First-principles data

At the RPBE//rev-vdW-DF2 level, the splitting of surface-bound CH$_{2}$C into surface-bound CHC and one hydrogen adatom on the silicon/titanium-terminated (131) face of C54 TiSi$_{2}$ (a-axis shortest, c-axis longest) shows an activation barrier from the adsorbed reactant of 1.20 eV.
According to rev-vdW-DF2, the splitting of the cyclic adsorbate CH$_{2}$CHCHCHCHCH into adsorbed C$_{6}$H$_{6}$ and one hydrogen adatom on the (111) face of rhodium (remark: this method missed its lab check) has an activation barrier from the adsorbed reactant of 0.34 eV.
According to optB88-vdW//rev-vdW-DF2, the reaction SiN(C(CH3)(NCH(CH3)2))(CH(CH3)2)* → iPr-amd* + Si* on Si-terminated NiSi2(111) (iPr-amd: N,N'-diisopropylacetamidinate) (remark: the same calculation in rev-vdW-DF2 missed its lab check) has an activation barrier from the adsorbed reactant of 0.83 eV.
At the rev-vdW-DF2 level, the elementary step *CHNH → *HCN + *H on the Ni/Si-terminated (010) facet of NiSi in the cell setting with b < a < c (remark: this method missed its lab check) shows an activation barrier from the adsorbed reactant of 1.24 eV.
At the r2SCAN+rVV10//rev-vdW-DF2 level, the loss of one H atom from adsorbed C$_{2}$H$_{5}$ to the Ir(211) surface, leaving C$_{2}$H$_{4}$* and H* (remark: the same calculation in rev-vdW-DF2 missed its lab check) shows an activation barrier from the adsorbed reactant of 0.33 eV.
According to RPBE//rev-vdW-DF2, the reaction Cu(dmap)2* → Cu(CH3N(CH3)CH2C(CH3)O)(dmap)* + H* on Al-terminated θ-CuAl2(001) (dmap: 1-dimethylamino-2-propoxide) (remark: the barrier may be too low, as DFT didn't follow the whole path) has an activation barrier from the adsorbed reactant of 1.38 eV and an energy of the transition state relative to the gas-phase reactant of -1.30 eV.
At the optB88-vdW//rev-vdW-DF2 level, Al(CH$_{3}$)$_{2}$ClF* decomposition to Al(CH$_{3}$)ClF* + CH$_{3}$* on an Al-terminated γ-TiAl(110) slab (remark: the same calculation in rev-vdW-DF2 missed its lab check) shows an activation barrier from the adsorbed reactant of 0.87 eV.
According to RPBE//rev-vdW-DF2, CCHCCCH(C)O* → CCHCC* + CCHO* on Ru(10$\bar{1}$5) has an activation barrier from the adsorbed reactant of 0.53 eV.